With G0W0 from r2SCAN (with r2SCAN's spin-orbit coupling added), we obtain for Mg2CdS3 in Fdd2 a theoretical min. direct gap (G0W0, incl. SOC) of 4.23 eV and a theoretical difference between the direct and fundamental band gaps (G0W0+SOC) of 0.00 eV.

With G0W0 from r2SCAN (with r2SCAN's spin-orbit coupling added), we obtain for La3NbO7 in Cmcm a theoretical min. direct gap (G0W0, incl. SOC) of 4.94 eV and a theoretical difference between the direct and fundamental band gaps (G0W0+SOC) of 0.09 eV.

With G0W0 from r2SCAN (with r2SCAN's spin-orbit coupling added), we obtain for In2Ga4O9 in C2/m a theoretical min. direct gap (G0W0, incl. SOC) of 4.24 eV and a theoretical difference between the direct and fundamental band gaps (G0W0+SOC) of 0.03 eV.

Calculations on InSbTe3 in Pnma with G0W0 from r2SCAN (with r2SCAN's spin-orbit coupling added) yield a theoretical min. direct gap (G0W0, incl. SOC) of 1.11 eV and a theoretical difference between the direct and fundamental band gaps (G0W0+SOC) of 0.31 eV.

With G0W0 from r2SCAN (with r2SCAN's spin-orbit coupling added), we obtain for RaLaAuS3 in Cmcm a theoretical min. direct gap (G0W0, incl. SOC) of 2.71 eV and a theoretical difference between the direct and fundamental band gaps (G0W0+SOC) of 0.00 eV.

With G0W0 from r2SCAN (with r2SCAN's spin-orbit coupling added), we obtain for BTO in Amm2 a theoretical min. direct gap (G0W0, incl. SOC) of 4.25 eV and a theoretical difference between the direct and fundamental band gaps (G0W0+SOC) of 0.37 eV.

Calculations on CsSb2F7 in C2/c with G0W0 from r2SCAN (with r2SCAN's spin-orbit coupling added) yield a theoretical min. direct gap (G0W0, incl. SOC) of 7.52 eV and a theoretical difference between the direct and fundamental band gaps (G0W0+SOC) of 0.06 eV.

With G0W0 from r2SCAN (with r2SCAN's spin-orbit coupling added), we obtain for Pb3(BO3)2 in C2/m a theoretical min. direct gap (G0W0, incl. SOC) of 4.52 eV and a theoretical difference between the direct and fundamental band gaps (G0W0+SOC) of 0.17 eV.

With G0W0 from r2SCAN (with r2SCAN's spin-orbit coupling added), we obtain for SiBr2Cl in C2/m a theoretical min. direct gap (G0W0, incl. SOC) of 7.23 eV and a theoretical difference between the direct and fundamental band gaps (G0W0+SOC) of 0.00 eV.

Calculations on LiVOF4 in P-1 with G0W0 from r2SCAN yield a theoretical min. direct gap (G0W0, incl. SOC) of 3.63 eV and a theoretical difference between the direct and fundamental band gaps (G0W0+SOC) of 0.00 eV.

Calculations on ordered Cd0.5Zn0.5Te0.25Se0.75 in C2 with G0W0 from r2SCAN (with r2SCAN's spin-orbit coupling added) yield a theoretical min. direct gap (G0W0, incl. SOC) of 1.79 eV and a theoretical difference between the direct and fundamental band gaps (G0W0+SOC) of 0.00 eV.

Calculations on KSbClF3 in Pbca with G0W0 from r2SCAN (with r2SCAN's spin-orbit coupling added) yield a theoretical min. direct gap (G0W0, incl. SOC) of 7.42 eV and a theoretical difference between the direct and fundamental band gaps (G0W0+SOC) of 0.03 eV.

With G0W0 from r2SCAN (with r2SCAN's spin-orbit coupling added), we obtain for tungsten sulfoselenide in P-3m1 a theoretical min. direct gap (G0W0, incl. SOC) of 1.85 eV and a theoretical difference between the direct and fundamental band gaps (G0W0+SOC) of 0.52 eV.

With G0W0 from r2SCAN (with r2SCAN's spin-orbit coupling added), we obtain for Bi3VO7 in P-1 a theoretical min. direct gap (G0W0, incl. SOC) of 4.22 eV and a theoretical difference between the direct and fundamental band gaps (G0W0+SOC) of 0.00 eV.

Calculations on half-Heusler YPdSb in F-43m with G0W0 from r2SCAN (with r2SCAN's spin-orbit coupling added) yield a theoretical min. direct gap (G0W0, incl. SOC) of 1.21 eV and a theoretical difference between the direct and fundamental band gaps (G0W0+SOC) of 0.73 eV.

Calculations on ordered CdSe0.75S0.25 in Pmn21 with G0W0 from r2SCAN (with r2SCAN's spin-orbit coupling added) yield a theoretical min. direct gap (G0W0, incl. SOC) of 1.85 eV and a theoretical difference between the direct and fundamental band gaps (G0W0+SOC) of 0.00 eV.

Calculations on Sr3Ga2O6 in R-3 with G0W0 from r2SCAN (with r2SCAN's spin-orbit coupling added) yield a theoretical min. direct gap (G0W0, incl. SOC) of 5.30 eV and a theoretical difference between the direct and fundamental band gaps (G0W0+SOC) of 0.00 eV.

Calculations on Ge2SiSe6 in I-42d with G0W0 from r2SCAN (with r2SCAN's spin-orbit coupling added) yield a theoretical min. direct gap (G0W0, incl. SOC) of 2.95 eV and a theoretical difference between the direct and fundamental band gaps (G0W0+SOC) of 0.08 eV.

With G0W0 from r2SCAN (with r2SCAN's spin-orbit coupling added), we obtain for Na2HgSiTe4 in I-42m a theoretical min. direct gap (G0W0, incl. SOC) of 1.16 eV and a theoretical difference between the direct and fundamental band gaps (G0W0+SOC) of 0.04 eV.

With G0W0 from r2SCAN (with r2SCAN's spin-orbit coupling added), we obtain for YAsP4 in P21/m a theoretical min. direct gap (G0W0, incl. SOC) of 1.28 eV and a theoretical difference between the direct and fundamental band gaps (G0W0+SOC) of 0.46 eV.

With G0W0 from r2SCAN (with r2SCAN's spin-orbit coupling added), we obtain for MgCdSe2 in P-4m2 a theoretical min. direct gap (G0W0, incl. SOC) of 2.48 eV and a theoretical difference between the direct and fundamental band gaps (G0W0+SOC) of 0.00 eV.

Calculations on scheelite-type barium molybdate with G0W0 from r2SCAN (with r2SCAN's spin-orbit coupling added) yield a theoretical min. direct gap (G0W0, incl. SOC) of 6.60 eV and a theoretical difference between the direct and fundamental band gaps (G0W0+SOC) of 0.00 eV.

With G0W0 from r2SCAN (with r2SCAN's spin-orbit coupling added), we obtain for Mg2CdTe3 in Cc a theoretical min. direct gap (G0W0, incl. SOC) of 3.02 eV and a theoretical difference between the direct and fundamental band gaps (G0W0+SOC) of 0.00 eV.

With G0W0 from r2SCAN (with r2SCAN's spin-orbit coupling added), we obtain for BiAlTeO6 in P-31c a theoretical min. direct gap (G0W0, incl. SOC) of 4.31 eV and a theoretical difference between the direct and fundamental band gaps (G0W0+SOC) of 0.24 eV.